DFT results

- Cu (100)/HoN (100) interface: r²SCAN+rVV10 (remark: this method failed a lab check: work of separation) W_sep 1.67 J/m²
- interface between Cd (0001) and rock salt-structured CaO (110): r²SCAN+rVV10 interface distance d_int 2.65 Å
- Cmc21 Rb2S3(100) on Cmcm Ta3N5(001): r²SCAN+rVV10 W_sep 0.752 J/m², shortest film–substrate distance 2.48 Å, dipole potential step across the interface 0.600 eV
- Na2HgO2 (001) grown on K2HgO2 (001): r²SCAN+rVV10 with HSE06 band edges valence band lineup (Na2HgO2 measured from K2HgO2) 0.163 eV, conduction band lineup (Na2HgO2 measured from K2HgO2) -0.333 eV
- NdPdBi (110)/Si (111) interface, coincidence cell 2: r²SCAN+rVV10 W_sep 2.24 J/m², shortest film–substrate distance 2.40 Å, dipole potential step across the interface -1.09 eV
- AlF3 (01-12) grown on ScTaO4 (010): r²SCAN+rVV10 with HSE06 band edges valence band lineup (AlF3 measured from ScTaO4) -2.92 eV, conduction band lineup (AlF3 measured from ScTaO4) 2.04 eV
- NiSi on AlSb(001): r2SCAN meta-GGA specific interface energy γi 1.23 J/m²
- TaN (10-10) [P-6m2]/LiZnN (110) interface: r²SCAN+rVV10 (remark: this method failed a lab check: work of separation) W_sep 1.29 J/m²